copper dialuminide (space group I4/mcm), Br trapped at a vacancy of Al by PBEsol on rescaled r²SCAN geometries (remark: not checked against measurements; the small cell strains the interstitial, raising its energy) → common logarithm of the vacancy content per matrix atom that puts half of the Br in Br–vacancy complexes at 100 °C -30.2, common logarithm of the vacancy content per matrix atom that puts half of the Br in Br–vacancy complexes at 400 °C -17.3, common logarithm of the vacancy content per matrix atom that puts half of the Br in Br–vacancy complexes at 800 °C -11.3